## YLuCl6, sheet, +0.75% biaxial strain in its plane
PET-OMat-S (machine-learned potential) results
E_strain: 0.479 meV/atom
average in-plane stress σ2D (+ tensile, − compressive): 0.199 N/m

## rock-salt calcium sulfide, +0.75% biaxial strain in the (001) plane
PET-MAD-S 1.6 (machine-learned potential) results
E_strain: 1.162 meV/atom
⟨σ∥⟩ (tension positive): 1.049 GPa

## W2TaN3 (Amm2), +3% biaxial strain in the (100) plane
MACE-MPA-0 (machine-learned potential) results
E_strain: 37.79 meV/atom
⟨σ∥⟩ (tension positive): 17.58 GPa

## ZrS2 (zirconium disulfide), 2D sheet, +1% biaxial strain in its plane
GGA-PBEsol results
E_strain: 2.046 meV/atom
average in-plane stress σ2D (+ tensile, − compressive): 0.899 N/m

## GaAs (gallium arsenide), +1.5% shear strain between [110] and [001]
GFN1-xTB (tight binding) results
E_strain: 0.541 meV/atom
τ: 0.501 GPa

## ZnKP (P6_3/mmc), +1% biaxial strain in the (0001) plane
PBE+D4 results
E_strain: 2.028 meV/atom
⟨σ∥⟩ (tension positive): 1.397 GPa

## ZrTiI8 (C2), -1.5% biaxial strain in the (100) plane
r2SCAN+D3(BJ) results
E_strain: 2.247 meV/atom
⟨σ∥⟩ (tension positive): -0.590 GPa

## AlTi3HfN3 (P-6m2), +2% uniaxial strain along [11-20]
PET-OMat-S (machine-learned potential) results
E_strain: 4.356 meV/atom
σ (uniaxial, tension positive): 5.738 GPa

## WIn6O12 (R-3), +1% uniaxial strain along [1-100]
SevenNet-l3i5+D3(BJ) (machine-learned potential) results
E_strain: 0.544 meV/atom
σ (uniaxial, tension positive): 1.382 GPa

## ZnHgSeTe (R3m), -2% uniaxial strain along [0001]
GGA-PBE results
E_strain: 2.439 meV/atom
σ (uniaxial, tension positive): -1.280 GPa

## corundum-type Mg4Ta2O9 (P-3c1), +3% biaxial strain in the (11-20) plane
GGA-PBEsol results
E_strain: 15.49 meV/atom
⟨σ∥⟩ (tension positive): 7.783 GPa

## PdPtRb4C4 (P-3m1), -1.5% biaxial strain in the (0001) plane
GGA-PBEsol results
E_strain: 2.220 meV/atom
⟨σ∥⟩ (tension positive): -0.891 GPa